Calculations on NbCo4Al (No. 216) with MACE-MPA-0 (machine-learned potential) yield a polycrystalline longitudinal elastic wave velocity vl of 6.044 km s⁻¹, an aggregate shear-wave velocity VS of 2.931 km s⁻¹ and a Debye temperature (elastic) of 426.2 K.
With HSE06, we obtain for Hf3Nb3Au2 (R32) a polycrystalline longitudinal elastic wave velocity vl of 4.551 km s⁻¹, an aggregate shear-wave velocity VS of 2.513 km s⁻¹ and a Debye temperature (elastic) of 313.2 K.